First-principles data

| compound | symmetry | functional | remark | calculated band gap [eV] |
|---|---|---|---|---|
| monoclinic TlSbSi$_2$S$_6$ | C2/c, no. 15 | DD-RSH-CAM with spin-orbit coupling | - | 3.36 |
| rhombohedral YInS$_2$ | R$\bar{3}$m, no. 166 | HSE06 hybrid DFT | - | 1.51 |
| trigonal Sr$_{18}$Zn$_{35}$Si$_3$P$_{34}$ | P3m1, no. 156 | LAK | - | 0.62 |
| monoclinic BeSi$_4$O$_9$ | C2, no. 5 | HSE06 hybrid DFT | - | 7.54 |
| monoclinic ordered SrNdGa$_{0.75}$Al$_{0.25}$O$_4$ | C2, no. 5 | rev-vdW-DF2 | 4f levels left out | 3.61 |
| monoclinic C$_4$S$_6$ | P2$_1$/c, no. 14 | HSE06 hybrid DFT | - | 2.33 |
| rhombohedral Ca$_3$IrO$_6$ | R$\bar{3}$, no. 148 | HSE06 hybrid DFT | - | 2.25 |
| monoclinic Mg$_3$Ga$_4$O$_9$ | C2/m, no. 12 | HSE06 hybrid DFT | - | 3.94 |
| tetragonal Cs$_3$AgSn$_4$ | P$\bar{4}$m2, no. 115 | r²SCAN+rVV10 | - | 0.40 |
| orthorhombic Na$_5$TlO$_4$ | Pbca, no. 61 | DD-r²SCANH with spin-orbit coupling | - | 3.85 |
| SrMg2Se3 | P-3m1 | DD-RSH-CAM with spin-orbit coupling | - | 3.42 |
| tetragonal Ti$_2$GeO$_6$ | P4$_2$/mnm, no. 136 | HSE06 hybrid DFT | - | 3.02 |